Within LDA, wurtzite InP (space group P63mc) is found to have a G_H of 33.38 GPa, a VRH Young's modulus of 86.50 GPa and an energy relative to zinc blende of 6.96 meV atom⁻¹. Experiment gives InP (F-43m) a shear modulus of 33 GPa and a Young's modulus of 89 GPa.

PbSi₅C₃Ge₃ (space group Pm, No. 6) was studied in PET-OMat-S (machine-learned potential), where its enthalpy of formation equals 0.3 eV/atom.

Hf₃SnSe₈ (space group C2/m, No. 12) was studied in vdW-DF-cx, where its average DOS within approximately ±0.4 eV of the Fermi level equals 0.307 states/eV per atom.

Within PW91, Ba2BiSbO6 (space group R-3) (remark: doubtful: it includes the strain energy of another functional's geometry) is found to have an energy relative to the Fm3̄m phase of -11.12 meV atom⁻¹.

layered lithium cobalt oxide was studied in BLYP, where its lowest zone-center optical phonon frequency (negative if imaginary) equals 183.1 1/cm.

Within SevenNet-0 (machine-learned potential), iridium triantimonide (space group Im3̄, No. 204) (-2.4% [111] uniaxial strain) (remark: without LO-TO splitting) is found to have a top zone-centre optical mode of 178 1/cm.

MgCd₂ZnO₄ (space group P3m1, No. 156) ((101̄0) plane strained biaxially by +1.2%) was studied in GGA-PBEsol, where its ΔE vs. the undeformed cell equals 1.627 meV atom⁻¹ and its mean in-plane normal stress in the tension-positive convention equals 1.767 GPa.

A 2D slab of ZrTiP₂Cl₂ (biaxial strain ε_∥ = +1%) was studied in GGA-PBE (remark: doubtful), where its E_vac − E_F equals 5.6 eV.